| compound | space group | method | formation energy per atom [eV/atom] |
|---|---|---|---|
| ThNi2H6 | #191 | r²SCAN | -0.40 |
| Al2CrO4 | #141 | r2SCAN+U | -2.84 |
| MgAs2O6 | P42/mnm | GGA-PBE | -1.45 |
| CdB2O4 | #15 | HSE | -2.12 |